Relaxed structures from a DFT study of the aqueous cleavage of the Sn-O bond of Sn(OH)-OSnOH (a cluster model of SnO) by water; 3 further explicit waters, hydrolysis

They can include metastable forms and fragments. Learned potentials proposed many of the starting structures.

The reactants' complex (10 H, 7 O and 2 Sn atoms, singlet), relaxed in B3LYP-D4 in a continuum of water:
19
pbc="F F F"
O -1.684 -0.965 0.445
Sn -2.476 0.837 -0.772
O -1.37 2.087 0.619
Sn 0.609 1.914 1.611
O 0.137 -0.11 2.054
O 2.196 -1.378 -0.323
O -0.776 0.666 -1.957
O 1.353 1.165 -0.227
O -0.185 -2.014 -1.631
H -0.977 -0.656 1.119
H -0.102 -0.223 2.988
H 2.157 -1.708 0.587
H 1.92 -0.42 -0.254
H 0.693 -1.92 -1.193
H 0.021 0.891 -1.417
H -1.957 2.691 1.104
H 2.008 1.771 -0.608
H -1.191 -1.532 -0.202
H -0.376 -1.095 -1.944

The products' complex (10 H, 7 O and 2 Sn atoms, singlet), relaxed in B3LYP-D4 in a continuum of water:
19
pbc="F F F"
O -2.02 -1.095 0.073
Sn -0.475 -2.436 -0.514
O 0.15 -0.957 -1.93
Sn 2.098 1.896 0.176
O 2.921 0.037 -0.148
O 0.812 -1.52 0.944
O 0.656 0.931 1.665
O 0.401 1.486 -1.287
O -1.709 1.456 0.44
H -2.896 -1.425 -0.18
H 2.289 -0.665 0.123
H 0.664 -0.077 1.459
H 1.049 -2.143 1.648
H -0.264 1.224 1.441
H 0.918 -1.257 -2.442
H 0.333 0.484 -1.559
H -0.453 1.664 -0.822
H -1.935 0.479 0.292
H -2.54 1.918 0.623

The products' complex (10 H, 7 O and 2 Sn atoms, singlet), relaxed in B3LYP-D4 in a continuum of water:
19
pbc="F F F"
O -1.772 0.94 0.101
Sn -0.976 1.788 -1.884
O 0.993 1.263 -1.25
Sn 0.632 -2.434 0.587
O 1.756 -1.1 -0.873
O -1.153 -1.564 -0.153
O -1.2 -0.122 -2.672
O -0.189 1.591 2.161
O 0.823 -0.833 1.942
H -1.239 1.283 0.874
H -1.583 -0.058 0.081
H 1.837 -1.482 -1.763
H -1.895 -2.187 -0.118
H 1.422 1.923 -0.684
H 1.432 -0.112 -1.005
H 0.487 2.226 1.882
H -1.111 -0.784 -1.955
H 1.482 -1.029 2.625
H 0.254 0.69 2.104
